r2SCAN+rVV10 run on Sc4Te4Se [C2/m], (001) surface finished: surface formation energy = 0.45 J/m²
r²SCAN run on Cu2 Hg1 S3 Si1 Te1 [No. 8], (010) face finished: surface formation energy = 0.39 J/m²
r²SCAN run on Ge4 In3 Rh3 [No. 229], (110) face finished: surface formation energy = 1.08 J/m²
r²SCAN run on IrSn4 [P3121], (10-10) surface finished: surface formation energy = 0.84 J/m²